Calculated properties

compound	case	theory	remark	result
the reaction CH3* + O* → CH2* + OH* on Ir(100)	-	harmonic transition-state theory on optB88-vdW//rev-vdW-DF2	the same calculation in rev-vdW-DF2 missed its lab check on barriers; a lower minimum lies just before the saddle	log10 of the forward rate constant in s⁻¹ (200 °C, per site at unit coverages) 5.2; log10 of the forward rate constant in s⁻¹ (300 °C, per site at unit coverages) 6.5; log10 of the forward rate constant in s⁻¹ (400 °C, per site at unit coverages) 7.5
the reaction Ir(C2H4)* → Ir* + C2H4* on Al/Ir-terminated IrAl(110) precovered with 5.9 AlCl per nm²	1.02 nm² cell	harmonic transition-state theory on rev-vdW-DF2	this method missed its lab check on clean surfaces' barriers; the layer rearranges into a higher form than its reference, and a lower one may exist; only an estimate, as no saddle converged	log10 of the forward rate constant in s⁻¹ (200 °C) -9.4; log10 of the forward rate constant in s⁻¹ (300 °C) -5.6; log10 of the forward rate constant in s⁻¹ (400 °C) -3.0